DFT (r2SCAN) run on Ga6AsP2Sb3 (No. 12) finished: mean distance from the Ga site to its 6 nearest neighbours = 2.751 Å